m-HfO₂, complex of a silicon dopant on a hafnium site and an oxygen interstitial (Si_Hf–Oᵢ), charge -2, at a 3-fold site of O, C1 symmetry, local vibrational mode: the 3rd highest of 3 | PBEsol at r2SCAN's lattice (remark: its lab check passed, but had no case like this; may lie within the host's longitudinal optical band) | harmonic wavenumber 816 cm-1
bare Si(001)-2×1, band of the wag of PH2 bonded to Ge (one mode per cell) at the reacting site after the step PH3(g) → PH2* + H* (at the two atoms of one dimer (bare Ge and bare Ge)), computational cell 2.4 nm² in area | r2SCAN+rVV10 (remark: the product may have lower forms) | harmonic wavenumber 650 cm-1 | harmonic wavenumber with D in place of H 481 cm-1
HfZrO₄ [Pc], nitrogen interstitial (Nᵢ), polar orthorhombic phase, Hf and Zr in alternate (001) planes, charge +1, C1 symmetry, local vibrational mode: the only one | HSE06 at r2SCAN's lattice (remark: its lab check passed, but had no case like this) | harmonic wavenumber 1072 cm-1
4H-SiC, complex of a nitrogen dopant on a carbon site and a hydrogen interstitial (N_C–Hᵢ), 4H polytype, charge 0, Cs symmetry, local vibrational mode: the 3rd highest of 4 | PBEsol at r2SCAN's lattice | harmonic wavenumber 1272 cm-1
Si₂N₂O (amorphous surface, NH₂: 1.7 nm⁻², OH: 3.4 nm⁻², NH: 3.4 nm⁻²), band of the symmetric Si-N stretch of NH bonded to two Si (one mode per cell), computational cell 1.2 nm² in area | r2SCAN+rVV10 (remark: such values missed their lab check in r2SCAN+rVV10; one small patch, and a learned potential made the glass; less sure, as it couples to atoms that were held) | harmonic wavenumber 803 cm-1
OH-terminated amorphous SiO₂ (4.1 OH nm⁻²), band of the Si-O stretch of OH bonded to Si (mixed with the motion of the slab's own bonds; bend of OH bonded to Si; the higher in wavenumber of 2 such; 3 modes per cell) at the reacting site after the step O-H* + O-MoCl4* → (O)2MoCl3* + HCl (earlier: MoCl5 binds at O-H and loses Cl as HCl), computational cell 1.5 nm² in area | r2SCAN+rVV10 (remark: such values missed their lab check in r2SCAN+rVV10; one small patch, and a learned potential made the glass; the product may have lower forms) | harmonic wavenumber (intensity-weighted mean) 979 cm-1 | harmonic wavenumber with D in place of H 924 cm-1
HfSiO₄ [I4₁/amd], complex of a silicon-on-hafnium antisite defect and a hydrogen interstitial (Si_Hf–Hᵢ), charge -1, C1 symmetry, local vibrational mode: the 3rd highest of 4, mostly of atoms other than the defect's H and Si, in a phonon gap | r²SCAN (remark: its lab check passed, but had no case like this) | harmonic wavenumber 831 cm-1 | harmonic wavenumber (³⁰Si in place of ²⁸Si at the defect's Si) 831 cm-1 | harmonic wavenumber (¹⁸O in place of ¹⁶O at an O 1.72 Å from the defect's Si) 803 cm-1
rock-salt MgO, complex of a boron dopant on a magnesium site and a hydrogen interstitial (B_Mg–Hᵢ), charge +2, Cs symmetry, local vibrational mode: the highest of 7, mainly a stretch of O-H | HSE06 at r2SCAN's lattice | harmonic wavenumber 3638 cm-1
theta-Al₂O₃ [C2/m], complex of a hydrogen interstitial and a hydrogen interstitial (Hᵢ–Hᵢ), charge 0, Cs symmetry, local vibrational mode: the 3rd highest of 5, a rattling of H2 mixed with its rotation, which is far from harmonic | r²SCAN | harmonic wavenumber 1101 cm-1
H-covered Ge(001)-2×1, band of the scissor of GeH2 bonded to two Ge (2 modes per cell) at the reacting site before the step H* + H* → H2(g) (with both atoms from the first of two neighbouring top atoms that aren't dimerised (GeH-H and GeH-H); each site atom also has an outer H), 2.6 nm² cell | r2SCAN+rVV10 | harmonic wavenumber (intensity-weighted mean) 842 cm-1 | harmonic wavenumber with D in place of H 599 cm-1
β-Si3N4 [P63/m], vacancy of Si next to interstitial H, charge -3, Cs symmetry, local vibrational mode: the 2nd highest of 2 found about its light atoms, a bend or wag of H across its bond to N | r²SCAN | harmonic wavenumber 1209 cm-1 | harmonic wavenumber (¹⁵N in place of ¹⁴N at an N 1.03 Å from the defect's H) 1195 cm-1
gaseous GeHI⁻, doublet, anion of: iodogermylene | ωB97X-D3(BJ) | harmonic wavenumber (mode 1 of 3 in ascending order) 186 cm-1 | harmonic wavenumber (mode 2 of 3 in ascending order) 620 cm-1 | harmonic wavenumber (mode 3 of 3 in ascending order) 1825 cm-1